{"formula": "diamond cubic silicon", "case": "Ir_Si, charge 0, spin 1/2, about C3v symmetry, nucleus: Si with 4 Si at 2.36 Å, 7.79 Å from the atom with the most spin, mean of 3 alike", "xc": "DD-PBE0 on HSE06 geometries", "remark": "rough, as it's sensitive to the k-mesh; the isotropic part lacks core polarization", "Fermi-contact hyperfine coupling a for silicon-29 [MHz]": -2.69, "anisotropic ²⁹Si hyperfine constant b (A∥ = a + 2b) [MHz]": -1.02}